Calculated properties

Formula, Case, Theory, Remark, Result
Ga on Al's site near the interface of amorphous Al2O3 on amorphous InGaZn4O7, "0.1 Å into the amorphous InGaZn4O7 from interface 1, at a site bonded to 5 O", DFT-HSE06, one site in one model, "net spin polarization N↑ − N↓ in charge state 0 0.00 μ_B; shortest interatomic distance from the Ga atom to a bonded neighbour, O, charge state 0 1.832 Å; IAO partial charge on Ga (charge state 0) 1.09 e"
gas-phase reaction TaO(NH2)⁻ → Ta(NH2)⁻ + O, -, ωB97M-V//ωB97X-D3(BJ), not checked against measurements, ΔE_diss(0 K) 8.70 eV
bare rutile SnO2(110), "reaction Sn(HCOO)3* + HCOOH(g) → Sn(HCOO)4* + H* (on O) at a top Sn atom (originally bonded to 5 O), 1.29 nm² cell", r2SCAN+rVV10, not checked against measurements; a state may be metastable; sensitive to the slab's thickness; the last uptake includes an O atom's return to its site, ΔE_rxn for the ligand-uptake step -0.04 eV
"I atom transfer from adsorbed Al(C2H5)2I to the Al-terminated Al3Ta(110) surface, leaving Al(C2H5)2*", -, rev-vdW-DF2, this method puts whole depositions too far uphill, reaction energy for separately adsorbed reactants and products 0.31 eV
anatase TiO2 with 1 Er for Ti and 1 interstitial H in 8 formula units, "lowest arrangement found, stress-free, space group Cm, the ideal anatase cell's axes a ≤ b, single domain at 0 K and fixed strain", r2SCAN+rVV10 with PBEsol's Born charges and ε∞, "this method missed its lab check; functionals disagree over twofold along one direction; functionals disagree on whether it's polar; the cell is polar, so this may be a frozen ferroelectric's response", minimum eigenvalue of the total (electronic + ionic) dielectric tensor 23.1; second-largest principal static dielectric constant 44.1; largest principal static dielectric constant 109
Cl-terminated Si(100)-(2×1) (one Cl per dimer atom), "C atom (in C4H10Al; bonded to 2 H, C and Al; one of 2 alike) of reacted AlEt3 (split into C4H10AlCl (with Cl from the slab, with no bond to the surface) and C2H5 (on Si)), surface coverage 0.85 nm⁻²", PBEsol ΔSCF on r2SCAN+rVV10 geometries, not checked against measurements; other products may be lower, "C 1s binding energy minus that of C with bonds to 2 H, C and Al in triethylaluminium vapour -1.02 eV"
reaction of [Ru(H2O)6]²⁺ with C2H7NO in water to give [Ru(C2H7NO)(H2O)4]²⁺ and 2 H2O, "ligand, in any protonation state: ethanolamine", DLPNO-CCSD(T)/CBS//B3LYP-D4 plus ωB97M-V/SMD solvation with no outer waters, the same calculation in ωB97M-V/SMD missed its lab check; the method's mean absolute error on like measurements is 9.5 log units, log10 of the stability constant at 25 °C 13.6
gas-phase negative ion formation via e⁻ + WSF → WF⁻ + S, -, ωB97M-V//ωB97X-D3(BJ), not checked against measurements, 0 K thermochemical threshold energy 4.23 eV
"monolayer SnS2 on monolayer GaS (parallel, AbbA BcA stacking)", "site order bottom to top, uppercase = anion, coherently strained layers", DFT (LDA), not checked against measurements, interlayer gap Δz between the interfacial atomic planes 2.947 Å; potential step (top vacuum minus bottom vacuum) -70.6 mV; interlayer shear phonon frequency with the layers treated as rigid 18.0 cm^-1; wavenumber of the rigid-layer breathing mode 32.3 cm^-1
"(111)-oriented CoSi2 with a bare surface ending in the atomic planes Si, Co, Si", "O atom (bonded to S) of intact adsorbed SOCl2, surface coverage 0.91 nm⁻²", r2SCAN ΔSCF on r2SCAN+rVV10 geometries, "not checked against measurements; at best metastable, as a reacted form is lower", "O 1s core-electron binding energy shift (ΔCEBE) relative to O bound to S in an isolated SOCl2 molecule once the adsorbate-free substrate's work function is added -3.20 eV; O 1s initial-state shift vs. S-bound O in SOCl2(g), adsorbate-free surface work function added -0.44 eV; screening term in ΔE_B(O 1s) relative to S-bound O in SOCl2(g), with the adsorbate-free work function φ added to the Fermi-referenced E_B -2.76 eV"
amorphous phase of In-Ga-Zn-O with 5:1:3 cation stoichiometry, "O atom (bonded to 3 In and 1 Zn; 3.07 Å from the defect) at interstitial H (charge -1; as a hydroxyl; nearest metals In at 2.5 Å, In at 2.6 Å, In at 2.6 Å, In at 2.7 Å and Zn at 3.4 Å)", DFT-r2SCAN, "not checked against measurements; a learned potential made the glass; it may ionize in a larger cell; metals trap two of the electrons, and in HSE06 such forms are almost never as stable as charge +1; includes a lasting rearrangement of the glass; without the cell's charged background, about 0.2 eV higher per unit of positive charge; with the core hole its sign may differ", "ΔE_B(O 1s, initial state) with respect to the pristine-film O average 0.15 eV; initial-state oxygen 1s core-electron binding energy minus that of the same atom without the defect -0.38 eV"
"Pca2₁ ZrO2 with 18.8% Yb on cation sites, compensated by vacancies on 4.69% of O sites", "zero stress, one Zr26Yb6O61 special quasirandom structure (SQS)", DFT-HSE06, the polar phase is strongly distorted, "direction-averaged clamped-strain static permittivity 28.2; low-frequency dielectric constant along [100], the long axis, at constant strain 22.9; static relative permittivity ε_r along the b axis at constant strain 25.7; static dielectric constant along the polar c axis at fixed strain 35.9"